First-principles data

ZnSiN2 [#160]
functional: GGA-PBE
remark: doubtful
formation enthalpy: -0.42 eV/atom

AgCu2Sn [#11]
functional: GGA-PBE
formation enthalpy: 0.04 eV/atom

NbOSe [P63mc], sheet, 1 layer
functional: GGA-PBE
remark: doubtful: it includes the strain energy of another functional's geometry
formation enthalpy: -1.44 eV/atom

Sr3Zr2NbO9 [P-3m1]
functional: SevenNet-l3i5 (machine-learned potential)
formation enthalpy: -3.02 eV/atom

BeNi [#221]
functional: GGA-PBEsol
formation enthalpy: -0.49 eV/atom

MgCdZn3S5 [#160]
functional: revPBE+D3(BJ)
remark: doubtful: it includes the strain energy of another functional's geometry
formation enthalpy: -0.95 eV/atom

alpha-LiBO2
functional: GGA-PBEsol
formation enthalpy: -2.43 eV/atom
observed: formation enthalpy = -246.7 kcal/mol (298 K)

TiSnS4 [#74]
functional: PBE+rVV10L
remark: doubtful: it includes the strain energy of another functional's geometry
formation enthalpy: -0.85 eV/atom